{"compound": "monoclinic HfGe2O6(110) surface", "space_group": "C2/c, #15", "system": "top layer GeO2, then O", "method": "r²SCAN", "outer atoms move out from slab middle (Ge) [Å]": 0.01}
{"compound": "alpha-calcium pentafluoroaluminate(11-2) surface", "system": "top layer F, then F and F, from the bulk band edges", "method": "HSE", "ionization potential [eV]": 10.51}
{"compound": "HgCd7Te8", "space_group": "F-43m", "system": "La on Hg's site", "method": "HSE", "transition level above valence band (+1/0) [eV]": 1.28, "transition level below conduction band (+1/0) [eV]": 0.00}
{"compound": "hexagonal HfTiAs2(10-10) surface", "space_group": "P6_3mc, #186", "system": "top layer As (out of HfTiAs), then HfTi (out of HfTiAs) and 2 As", "method": "r²SCAN", "outer atoms move out from slab middle (As) [Å]": -0.13}